First-principles data

- orthorhombic N3NbTiZr(010) surface (Imm2, no. 44), slab thickness = 8.8 Å: DFT (r2SCAN) density of states within about 0.2 eV of the Fermi level 0.372 states/eV per atom